Computed values

SrNi2Ge2 in I4/mmm, tetragonal, r2SCAN lattice parameters and atomic positions by GGA-PBEsol -> resistivity–mean free path product for transport along a, constant-λ approximation 9.14 ×10⁻¹⁶ Ω m², c-axis ρ₀λ figure of merit in the constant-mean-free-path approximation 13.5 ×10⁻¹⁶ Ω m², resistivity times electron mean free path (same λ for all states, from the directional mean of the conductivity) 10.2 ×10⁻¹⁶ Ω m²
aqueous-phase acidic hydrolysis of the silicon–nitrogen bond by H3O⁺ in silicon nitride modeled as the Si(OH)3-NHSiF3 cluster, associative attack at 1 molar etchant, with 3 more water molecules included explicitly by PBE0-D3(BJ)/SMD//B3LYP-D4 (remark: this method missed its lab check; probably too high, as the hydronium must stay beside the bond) -> Gibbs free energy of association of the separated reactants into the reactant complex at 25 °C 25.7 kJ mol⁻¹, first transition-state free energy referenced to the reactants at infinite separation (silicon–oxygen bond formation, 25 °C) 82.1 kJ mol⁻¹, relative Gibbs energy of the intermediate adduct (25 °C, separated reactants taken as zero) 57.7 kJ mol⁻¹, ΔG(separated reactants → TS2) for Si–N bond cleavage with transfer of hydrogen at 25 °C 53.7 kJ mol⁻¹, Gibbs energy ΔG of the post-reactive complex relative to the reactants at infinite separation (25 °C) 11.9 kJ mol⁻¹
Rh(PF3)4 adsorbed on Al/Rh-terminated RhAl(110) by rev-vdW-DF2 -> shortest Rh-Rh bond length at the adsorbate/surface interface 2.82 Å, shortest Rh–Al bond length between adsorbate and surface 3.06 Å, shortest P–Rh bond length between adsorbate and surface 2.44 Å, shortest F–Al bond length between adsorbate and surface 2.19 Å, length of the longest Rh-P bond within the adsorbed species 2.32 Å, length of the longest F-P bond within the adsorbed species 1.68 Å
wurtzite ZnO with Li on 8.33% of the cation sites and In on 8.33% of the cation sites, stress-free, one quasi-random Zn40Li4In4O48 cell by r²SCAN+rVV10 -> mean Born effective charge of Zn, ⊥ c 2.09 e, average cc component of the Born effective charge tensor of Zn 2.11 e, mean Born effective charge of Li, ⊥ c 1.04 e, average cc component of the Born effective charge tensor of Li 1.09 e, mean Born effective charge of In, ⊥ c 2.92 e, average cc component of the Born effective charge tensor of In 3.04 e
β-Si3N4(0001) surface terminated with 6.0 OH nm⁻² and 6.0 NH nm⁻², reaction O-H* + Ru(EtCp)(dmpd) → O-Ru(dmpd)* + EtCpH (Ru(EtCp)(dmpd) = (2,4-dimethylpentadienyl)(ethylcyclopentadienyl)ruthenium), 1.50 nm² slab cell, gas phase at 10 Pa by transition-state theory on rev-vdW-DF2//r²SCAN+rVV10 (remark: this method missed its lab check on sticking probabilities; the slab has a lower form; with estimated vibrations) -> log10 of the forward rate constant from the adsorbed state (s⁻¹) at 250 °C -2.5
*NH3 → *NH2 + *H on CH2CHCHCH2*-precovered Ru(0001), 2.0 CH2CHCHCH2* nm⁻², surface cell area 1.02 nm² by optB88-vdW//rev-vdW-DF2 (remark: not checked against measurements) -> ΔEr (each adsorbed species calculated separately) -0.33 eV
amorphous ternary oxide containing indium and zinc in a mole ratio of 1 to 5, O atom (bonded to 1 In and 3 Zn at 1.96 to 2.20 Å), quenched sample no. 2, free of defects by LAK on r²SCAN geometries (remark: such values missed their lab check; a learned potential made the glass) -> electric quadrupole coupling constant C_Q of the O-17 nucleus -1.87 MHz
gallium monoarsenide, complex formed by a N dopant on an As site and H at an interstitial site, ground-state configuration in each charge state by r²SCAN -> lowest eigenvalue of the elastic dipole tensor in charge state 0 (positive for lattice expansion) -9.4 eV, intermediate eigenvalue of the elastic dipole tensor in charge state 0 (positive for lattice expansion) -9.4 eV, maximum eigenvalue of the elastic dipole tensor Pij for q = 0 (positive = expansive) 4.1 eV
bare Mo(110), butylamine adsorbed, 1.12 nm² cell, gas at 10 Pa by transition-state theory on r²SCAN+rVV10 -> common logarithm of the fraction of sites occupied by the intact molecule at equilibrium at 250 °C, disregarding reactions 0.0
gas-phase dissociative ionization e⁻ + VO(OiPr) → V(OiPr)⁺ + O + 2 e⁻ by ωB97M-V//ωB97X-D3(BJ) (remark: not checked against measurements) -> thermochemical reaction threshold ΔE(0 K) 12.64 eV
gas-phase dissociation CH2=C=O⁺ → CH2C + O⁺, parent molecule: ketene by ωB97M-V//ωB97X-D3(BJ) (remark: not checked against measurements; unsure, as CCSD(T) disagrees) -> dissociation energy at 0 K 11.51 eV
polar orthorhombic (space group No. 29) Hf0.5Zr0.5O2 co-substituted with Al (6.25% of cation sites) and Si (3.12% of cation sites) plus compensating O-site vacancies (1.56% of O sites), σ = 0, single SQS configuration, Zr15Hf14Al2SiO63 by r²SCAN+rVV10 (remark: not checked against measurements; the polar phase is strongly distorted; uncertain, as one strain is very soft) -> BH 197 GPa, Hill average of the shear modulus, μH 77 GPa
amorphous SiO2 surface with 4.1 OH groups per nm², band of the O-H stretch of hydrogen-bonded OH bonded to Si (the higher in wavenumber of 2 such; 2 modes per cell) at the reacting site after the step O-SiHCl2* + H2O → O-SiHCl(OH)* + HCl (earlier: SiHCl3 binds at O-H and loses Cl as HCl), cell area 1.5 nm² by r²SCAN+rVV10 (remark: not checked against measurements; one small patch, and a learned potential made the glass; the product may have lower forms) -> IIR per cell (E ⊥ surface) 78 km/mol
the reaction CH3CH* → CH3C* + H* on Si-terminated TaSi2(10-12) by rev-vdW-DF2 (remark: this method missed its lab check) -> barrier height from the adsorbed reactant to the transition state 0.43 eV
gaseous IrMe2, name: dimethyliridium by ωB97M-V//ωB97X-D3(BJ) (remark: not checked against measurements) -> vertical ionization potential 7.96 eV, adiabatic ionization energy 7.90 eV, vertical electron affinity 0.78 eV
gaseous InMe2(Me-amd)⁺, doublet, cation of: (N,N'-dimethylacetamidinato)dimethylindium by ωB97X-D3(BJ) -> distance from the indium centre to a ligand carbon atom 2.108 Å, distance from the indium centre to a ligand nitrogen atom 2.383 Å, C–In–C angle 150 degrees, angle between the In–C and In–N bonds 103 degrees, N–In–N angle 55 degrees